- Fe3Al2Ge [P-3m1]: r²SCAN (remark: doubtful) mean atomic volume 11.6 Å^3/atom
- BaSrF2 [R-3m]: PBEsol G_Hill 16.00 GPa, Young's modulus (Voigt–Reuss–Hill average) 41.99 GPa, elastic stiffness constant C11 60.35 GPa, elastic stiffness constant C12 27.50 GPa, elastic stiffness constant C13 23.98 GPa, elastic stiffness constant C33 63.55 GPa
- AgCuAsO4 [I-4], +4.5% shear strain between [100] and [001]: rev-vdW-DF2 maximum atom-resolved spin moment 0.535 μB
- NaCl-type magnesium selenide, -1% (001) biaxial strain: GLLB-SC computed lowest direct bandgap 4.625 eV [measured: unstrained MgSe (zincblende, F-43m): band gap 4.0 eV]
- InAlSi2 [P4/mmm]: rev-vdW-DF2 enthalpy of formation 0.32 eV per atom
- Cd2BeSeTe2 [Imm2]: r²SCAN computed lowest direct bandgap 1.340 eV
- AuSbO4 [C2/c]: r²SCAN computed lowest direct bandgap 2.423 eV
- YTaAs [I4/mmm]: PBEsol mean atomic volume 19.9 Å^3/atom
- Ga5P2AsSb2 [R3m]: LDA mean atomic volume 23.4 Å^3/atom
- K2TeBr4I2 [I4/m]: r²SCAN enthalpy of formation -1.19 eV per atom
- La6MoO12 [R-3]: PBEsol mean atomic volume 15.6 Å^3/atom
- ScInN2 [R-3m], at 15 GPa: DSH computed E_gap 3.44 eV
- lithium fluorosulfonate [C2/m], -1.5% (001) biaxial strain: HSE06+D3(BJ) computed lowest direct bandgap 8.241 eV, energy relative to the unstrained structure 0.997 meV per atom, avg. in-plane stress (+ = tension) -0.835 GPa
- In6Al2O [Fm-3m], constrained to the Sc6Al2O lattice: PBEsol (remark: doubtful) DOS within ~0.2 eV of E_F 0.413 states/eV per atom
- MgSc2Se2Te2 [P1]: r²SCAN static k value 8.4
- SrPbFeBiO6 [F-43m], constrained to the SrPbFeNbO6 lattice: PET-OMat-S (machine-learned potential) lowest Γ-point phonon frequency excluding acoustic modes (imaginary reported as negative) -189.7 cm-1
- C2INO [P-1]: r2SCAN+D3(BJ)-ATM mean atomic volume 21.5 Å^3/atom
- diyttrium carbide electride: HISS computed E_gap 0.00 eV [measured: band gap 0 eV (metallic, no gap)]
- TiZrCGe [P-6m2]: PBEsol lowest Γ-point phonon frequency excluding acoustic modes (imaginary reported as negative) 89.03 cm-1, basal-plane ρ_e-ph at 300 K 18.98 micro-ohm cm, c-axis electron-phonon resistivity at 300 K 43.67 micro-ohm cm, EPC constant λ 0.309, mean free path of electrons at 300 K 7.713 nm
- langasite-type Ca3Ga3Si2TaO14: r²SCAN computed E_gap 4.76 eV
- KLa2TaS4O2 [P-1]: PBEsol enthalpy of formation -2.17 eV per atom
- ZrTa3Si2 [Fmm2]: PET-OMat-S (machine-learned potential) mean atomic volume 16.9 Å^3/atom
- HgSbP [Cm]: rVV10 mean atomic volume 29.1 Å^3/atom
- VCrB [Ima2]: r²SCAN mean separation ⟨d⟩ between vanadium and its 15 closest neighbors 2.564 angstrom
- Zr3Au2Cd [P4/mmm]: r2SCAN+rVV10+SOC DOS within ~0.2 eV of E_F 0.961 states/eV per atom
- Cu2CdSnSeS3 [Cm]: MACE-MPA-0 (machine-learned potential) mean atomic volume 22.6 Å^3/atom
- Si6C3SnGe2 [Fmm2]: PET-MAD-S 1.6 (machine-learned potential) mean atomic volume 17.0 Å^3/atom
- MnPtH6 [R-3]: HSE06 volumetric mass density 6.145 g/cm³, ⟨d_NN⟩ 1.674 angstrom, a-axis length 4.503 angstrom, c 11.82 angstrom, mean bond length between the H site and its 2 nearest neighbours 1.805 angstrom
- CdSbCl [P2_1/m]: PET-OMAD-S+D3(BJ) (machine-learned potential) enthalpy of formation -0.50 eV per atom
- RbGaH4 [F-43m], +1% (111) biaxial strain: PBE0 computed lowest direct bandgap 6.823 eV
- TiIr5P [P4/mmm]: HISS DOS within ~0.2 eV of E_F 0.323 states/eV per atom
- TiNi2Si2 [P4/mbm], on the lattice of MoNi2Si2: LAK DOS within ~0.2 eV of E_F 0.519 states/eV per atom, spin polarisation near the Fermi level -5.11 %